| Compound | Symmetry | System | Method | Remark | Result |
|---|---|---|---|---|---|
| SnGe3Si | Imm2 | - | PBEsol | - | transverse speed of sound in a polycrystal 2.838 km/s; elastic Debye temperature 323.3 K |
| Gd2Mn2Si5Ge | Amm2, No. 38 | - | r2SCAN | without LO-TO splitting | top optical phonon 437 cm-1 |
| Cd2Mg2SeTe3 | P3m1, No. 156 | - | PET-OMat-S (machine-learned potential) | - | energy of formation -0.73 eV/atom |
| MgPt6Cu | Fm-3m, No. 225 | - | SG4 | - | lowest optical phonon at the zone centre (negative if imaginary) 78.18 cm⁻¹ |
| K2HgSnSe4 | I-42m, No. 121 | ε_biax = -1.5% in the (001) plane | SG4 | - | computed smallest direct gap 1.534 eV |
| Sr2IrCd | Cm, No. 8 | ε_biax = +1.5% in the (001) plane | PBEsol | - | lattice constant a 8.066 Å; lattice constant b 4.650 Å; lattice constant c 7.842 Å; density 5.768 g/cm³; mean distance to the nearest neighbour 2.973 Å; shortest distance from Ir to its first shell of neighbours 2.687 Å |
| HfSc3In4 | I4/mmm, No. 139 | - | PBEsol | - | elastic constant C33 113.9 GPa; elastic constant C44 66.28 GPa; Poisson's ratio (Hill average) 0.283; longitudinal speed of sound in a polycrystal 4.295 km/s; transverse speed of sound in a polycrystal 2.364 km/s; elastic Debye temperature 282.9 K |
| SnHf2SiO8 | P2/m, No. 10 | fixed SnGe2SiO8 cell | vdW-DF3-opt2 | - | computed band gap 3.13 eV |
| LaHgAsO | P4/nmm, No. 129 | - | PBEsol | - | lowest optical phonon at the zone centre (negative if imaginary) 36.28 cm⁻¹ |
| TaMoN | P4/nmm, No. 129 | - | LDA | - | energy of formation -1.06 eV/atom |
| Mn2Fe2HfZrSi4 | C222, No. 21 | sheared by +1.8% between the [010] and [001] axes | PBEsol | without LO-TO splitting | top optical phonon 514 cm-1 |
| VFeCoGa | F-43m, No. 216 | ε_biax = +0.8% in the (001) plane | PBEsol | without LO-TO splitting | top optical phonon 258 cm-1 |
| Ba2CaS3 | P-3m1, No. 164 | - | PBEsol | - | shear modulus (Hill average) 28.59 GPa; Young's modulus (Hill average) 72.11 GPa; elastic constant C11 83.05 GPa; elastic constant C12 29.13 GPa; elastic constant C13 36.61 GPa |
| chalcopyrite CuGaSe2 | I-42d, No. 122 | under 1 GPa pressure | PET-OMAD-S (machine-learned potential) | - | mean lattice thermal conductivity at 300 K 7.773 W/(m K); lattice thermal conductivity across the c axis at 300 K 7.687 W/(m K); lattice thermal conductivity along the c axis at 300 K 7.944 W/(m K); mean lattice thermal conductivity at 300 K with a single isotope of each element 7.848 W/(m K) |
| VMoS4 | Pm, No. 6 | - | optB88-vdW | - | volume 17.8 Å³/atom |
| Na2InGaS4 | I-42m, No. 121 | - | TPSSh | - | computed smallest direct gap 2.598 eV |